{"formula": "inward diffusion of F at the Si-terminated TaSi2(10-12) surface", "case": "1.0 F atoms/nm², from its most stable site on the surface to that up to 2.15 Å deep", "xc": "BEEF-vdW on rescaled rev-vdW-DF2 geometries", "remark": "not checked against measurements", "overall barrier height excluding zero-point energy [eV]": 3.54}
{"formula": "reaction Ir(acac)(CO)2(g) + 2 AlCl3(g) + 2 H2(g) → IrAl(s) + Al(acac)Cl2(g) + 2 CO(g) + 4 HCl(g)", "case": "acac: acetylacetonate", "xc": "optB88-vdW//rev-vdW-DF2", "remark": "this method missed its lab check, putting depositions too far uphill", "ΔE_el for the reaction [eV]": 1.29, "reaction free energy at 200 °C with each gas at 1 bar [eV]": -0.07, "reaction free energy at 300 °C with each gas at 1 bar [eV]": -0.34, "reaction free energy at 400 °C with each gas at 1 bar [eV]": -0.61}
{"formula": "isolated neutral Mn–Ru atom pair", "case": "lowest electronic state found, relative to the separate atoms", "xc": "scalar-relativistic ωB97M-V", "remark": "not checked against measurements", "interatomic potential at 1.2 Å [eV]": 34.46, "interatomic potential at 1.3 Å [eV]": 19.53, "interatomic potential at 1.4 Å [eV]": 10.71, "interatomic potential at 1.5 Å [eV]": 5.844, "interatomic potential at 1.6 Å [eV]": 3.337, "interatomic potential at 1.8 Å [eV]": 0.946}
{"formula": "Li₂In", "sg": "Cmcm", "case": "r2SCAN structure, axes c < a < b", "xc": "r²SCAN + SOC + Boltzmann transport with a constant mean free path", "remark": "the same calculation in r2SCAN missed its lab check", "weak-field ordinary Hall coefficient at 295 K with the magnetic field along the a axis [×10⁻¹⁰ m³/C]": 3.01, "ordinary R_H at 295 K (H ∥ b, low-field limit, negative if electron-like) [×10⁻¹⁰ m³/C]": 1.88, "normal Hall coefficient at 295 K in a weak magnetic field parallel to c (negative for n-type conduction) [×10⁻¹⁰ m³/C]": 2.41, "ordinary Hall coefficient R_0 in the weak-field limit at 295 K, averaged over directions (negative for electron-like carriers) [×10⁻¹⁰ m³/C]": 2.43}